We ran HISS on an O vacancy near the interface of Hf0.5Zr0.5O2/SiO2 on Si(001) (0.1 Å into the amorphous Hf0.5Zr0.5O2 from interface 2, the first interface of SiO2 with Hf0.5Zr0.5O2) (remark: one site in one model; the defect moves or rebonds away from this site; includes a wider rearrangement of the stack; a lower state of another sort isn't counted; a lower structure may be missing; the same calculation in HSE06 missed its lab check) and found that its thermodynamic transition level ε(+2/0) relative to the Si valence band maximum is 1.02 eV.
When Hf on the Si site near the interface of HfO2 on Si(001) (8.1 Å into the Si from interface 2, the lower (001) face of Si against HfO2, at a site bonded to 4 Si) is calculated with TASK (remark: one site in one model; one charge is only metastable; includes a wider rearrangement of the stack; its depth differs with its charge), the thermodynamic transition level ε(+2/+1) relative to the Si valence band maximum is -0.21 eV, the thermodynamic transition level ε(+2/0) relative to the Si valence band maximum is -0.42 eV and the thermodynamic transition level ε(+1/0) relative to the Si valence band maximum is -0.63 eV.